First-principles data

Experimentally, unstrained Li3GaN2 (Ia-3) has an optical gap of 4.15 eV (optical absorbance). According to DFT-HSE06, Li3GaN2 [Ia-3] (-3% biaxial strain in the (110) plane) has a theoretical band gap of 3.67 eV.
At the MACE-MPA-0 (machine-learned potential) level, tetragonal Tl2NaKCl8 [I-4, tetragonal] (-1% uniaxial strain along [100]) shows an energy relative to the unstrained cell of 0.129 meV/atom and a uniaxial stress, positive in tension of -0.131 GPa.
According to GLLB-SC, orthorhombic SO2 [Aea2, orthorhombic] (at 1 GPa) has a mean electron mass of 2.54 electron masses.
At the GAM level, monoclinic MgPbSe2 [Cm, monoclinic] (remark: doubtful: it includes the strain energy of another functional's geometry) shows an energy of formation of -0.49 eV per atom.